Simulation summary

1. Si_C near the SiO2/4H-SiC polar-face interfaces (model 3), 0.7 Å into the 4H-SiC from interface 1, the Si face, (0001), of 4H-SiC against SiO2, at a site bonded to 4 Si: HSE06 (remark: one site in one model; this method missed its lab check) effective correlation energy U for defect charge q = +1 -0.09 eV
2. interstitial O in amorphous In-Zn-O with an In/Zn atomic ratio of 5/1, at a site where it rests at charge 0 as a peroxide ion, with O bonded to Zn at 1.95 Å, In at 2.36 Å, and O bonded to Zn at 2.12 Å, In at 2.15 Å, Fermi level at the conduction band minimum, against ½O2: r2SCAN (remark: a learned potential made the glass; not checked against measurements, and a related check on crystals missed; a single hole may be bound too weakly; one site in one model; includes a lasting rearrangement of the glass) E^f (q = -1) 0.09 eV
3. bare Cu(111), Si atom (bonded to 2 O and 2 C) of intact adsorbed SiMe2(OMe)2, coverage 1.14 per nm²: PBEsol ΔSCF on r2SCAN+rVV10 geometries (remark: its lab check passed, but had no case like this; the hole is probably overscreened in this small cell) Si 2p3/2 core-level binding energy (CLBE, Fermi-level reference, aligned to one measured peak) 102.09 eV
4. α-Ga2O3 (R-3c) with In on 6.25% of the Ga sites (2.6×10²¹ cm⁻³), periodic array of neutral dopants, at the undoped r2SCAN lattice: r2SCAN (remark: not checked against measurements) mean lattice strain Δa/a on cell relaxation 0.635 %, relative c-axis expansion expected on cell optimization 0.518 %, relative change in lattice parameter perpendicular to c at zero stress 0.694 %, linear lattice strain per unit dopant concentration 2.45 Å³, calculated ΔEg from dopant-induced strain only -0.216 eV